Calculated properties

optB88-vdW//rev-vdW-DF2 predicts that the elementary step CHCHCHCHC* + O* → CCHCHCHC* + OH* on Ru(0001) (remark: the same calculation in rev-vdW-DF2 missed its lab check) has an E_act vs. separately adsorbed reactants of 1.44 eV.
r²SCAN+rVV10//rev-vdW-DF2 gives the reaction Cu(CH3)* + H* → Cu* + CH4* on Cu(111) (remark: the same calculation in rev-vdW-DF2 missed its lab check; the saddle is only one stage's, and another may be higher; DFT didn't follow the whole path) an E_act vs. separately adsorbed reactants of 0.79 eV.